First-principles data

crystal, space group, method, remark, "E_mix (ref. CaLa2Ag6 and CaLa2Au6, both P6/mmm) [meV atom⁻¹]"
CaLa2Ag3Au3, P-62m, r2SCAN+D4+SOC, doubtful: it includes the strain energy of another functional's geometry, -33.87